When trigonal In₂NbTi₃C₂(011̄1) surface (P3m1) is calculated with DFT-r2SCAN, the γ_surf is 2.03 J m⁻².
When the (711) surface of Li4MgPd6Ag4Si16 (F-43m) is calculated with DFT-r2SCAN, the γ_surf is 1.08 J m⁻².
When Suzuki-phase MgNa₆Br₈(210) surface is calculated with DFT-r2SCAN, the γ_surf is 0.25 J m⁻².
We ran DFT-r2SCAN on orthorhombic AuPd₂Zr₂(110) surface (Cmcm) and found that its γ_surf is 1.69 J m⁻².